Simulation summary

DFT (PBEsol) predicts that the (010) surface of KAsF6 (space group C2/m) (7.7 Å film) has a γ_surf of 0.1 J/m2. r2SCAN meta-GGA predicts that PtPd₈As₂ (space group P1̄, #2) has a length of lattice vector a of 4.062 Å, a cell length b of 6.418 Å and a length of lattice vector c of 7.360 Å. r2SCAN meta-GGA predicts that the (110) facet of Ag₄Zn (space group C2/m, #12) (10.2 Å thick film) has a nearest-neighbor distance averaged over all atoms of 2.769 Å, an extent of the slab's atomic coordinates along the surface normal of 9.283 Å and a separation of the closest pair of atoms of 2.720 Å. DFT (PBEsol) predicts that Sr2Ir2CuSi3 (space group Amm2) has a formation enthalpy of -0.7 eV per atom. HSE06 hybrid DFT gives a neutral O vacancy (site 2 of 3) in SrHfV₂O₈ (space group P1̄, #2) (36-atom supercell, referenced to the pure elements) a formation energy E_f of 4.1 eV. r2SCAN meta-GGA predicts that Fe on the Mg site in MgLa₂N₂ (space group I4/mmm, #139) (1 in every 5 substituted) has a substitution energy of 0.2 eV. HSE06 hybrid DFT predicts that Bi substituting for Ge in alpha-quartz GeO2 (space group P3121) (1 in 9) has a substitution energy of 3.9 eV. DFT (PBEsol) predicts that Y₃PSe₂ (space group P3̄m1, #164) (remark: without LO-TO splitting) has a top zone-centre optical mode of 312 cm-1. MACE-MPA-0 (machine-learned potential) predicts that Mn substituting for Ta (8-fold site) in Ta3Ru4Al (space group R-3m) (1 in 12) has a substitution energy of -0.6 eV. r2SCAN+SOC predicts that the (100) facet of Zr₂Sb (space group I4/mmm, #139) (10.2 Å thick film) has a WF of 3.6 eV. r2SCAN meta-GGA predicts that Mg₄CdHgSe₆ (space group P1, #1) has an electron band mass of 0.19 m0. HSE06 hybrid DFT predicts that the (100) facet of Sr₅O₄ (space group I4/m, #87) (8.2 Å thick film) has an E_vac − E_CBM of 1.4 eV.